Simulation summary

PW91 gives BaSrO2 (P4/mmm) (remark: doubtful: it includes the strain energy of another functional's geometry) a heat of formation of -2.59 eV/atom.
PBE predicts that Sr2HfRuO6 (I4/m) (remark: without LO-TO splitting) has a highest Γ-point phonon frequency of 782 1/cm.
MACE-MPA-0 (machine-learned potential) predicts that Ti2AlGaO6 (R3) has a G_VRH of 68.09 GPa, an E_VRH of 181.4 GPa, a maximum zone-centre vibrational frequency of the computational cell of 587.3 1/cm and a mixing energy relative to TiAlO3 and TiGaO3 in the R3c structure of 6.077 meV/atom.
r²SCAN predicts that a (110)-oriented AgCu2Al3 surface (P2/m) (7.1 Å film) has a surface energy σ of 0.78 J m-2.